1. TaW5Rh2 (space group P-4m2): PBEsol V/N 15 Å3/atom